Computed values

| crystal | space group | theory | result |
|---|---|---|---|
| Hf6CN | P-31c | GGA-PBEsol | elastic stiffness coefficient c33 274.5 GPa; elastic stiffness coefficient c44 78.76 GPa; Poisson's ratio (Voigt–Reuss–Hill average) 0.289 |
| La4Cs4SeS3Te4 | R3m, #160 | GGA-PBEsol | elastic stiffness coefficient c33 54.09 GPa; elastic stiffness coefficient c44 18.37 GPa; maximum phonon frequency at Γ (simulation cell) 206.3 cm-1; excess enthalpy over a mechanical mixture of R3m LaCsSeTe and R3m LaCsSTe 1.180 meV atom⁻¹; Poisson's ratio (Voigt–Reuss–Hill average) 0.271; polycrystalline P-wave velocity 3.309 km/s |
| YFePdSi2 | I-4m2, #119 | GGA-PBEsol | elastic stiffness coefficient c33 263.7 GPa; elastic stiffness coefficient c44 99.80 GPa; Poisson's ratio (Voigt–Reuss–Hill average) 0.256; polycrystalline P-wave velocity 6.444 km/s; speed of sound (shear waves, polycrystal) 3.692 km/s; θ_D^el 490.4 K |
| TaW2Mo4 | I4mm | GGA-PBEsol | elastic stiffness coefficient c33 495.7 GPa; elastic stiffness coefficient c44 116.8 GPa; Poisson's ratio (Voigt–Reuss–Hill average) 0.296; polycrystalline P-wave velocity 5.723 km/s; speed of sound (shear waves, polycrystal) 3.080 km/s; θ_D^el 408.8 K |
| TaRuCo | P63/mmc, #194 | GGA-PBEsol | elastic stiffness coefficient c33 497.1 GPa; elastic stiffness coefficient c44 75.20 GPa; Poisson's ratio (Voigt–Reuss–Hill average) 0.323; polycrystalline P-wave velocity 5.565 km/s; speed of sound (shear waves, polycrystal) 2.849 km/s; θ_D^el 399.6 K |
| SrMg2PtSi | I4mm | GGA-PBEsol | elastic stiffness coefficient c33 109.0 GPa; elastic stiffness coefficient c44 30.21 GPa; Poisson's ratio (Voigt–Reuss–Hill average) 0.295; polycrystalline P-wave velocity 4.354 km/s; speed of sound (shear waves, polycrystal) 2.349 km/s; θ_D^el 279.6 K |
| Au2Cu3 | R-3m, #166 | GGA-PBEsol | elastic stiffness coefficient c33 267.1 GPa; elastic stiffness coefficient c44 35.38 GPa; Poisson's ratio (Voigt–Reuss–Hill average) 0.362; polycrystalline P-wave velocity 4.009 km/s; speed of sound (shear waves, polycrystal) 1.865 km/s; θ_D^el 256.0 K |
| Y2Ir3Rh | R-3m | r²SCAN | elastic stiffness coefficient c33 327.7 GPa; elastic stiffness coefficient c44 77.82 GPa; Poisson's ratio (Voigt–Reuss–Hill average) 0.316; polycrystalline P-wave velocity 4.851 km/s; speed of sound (shear waves, polycrystal) 2.516 km/s; θ_D^el 321.3 K |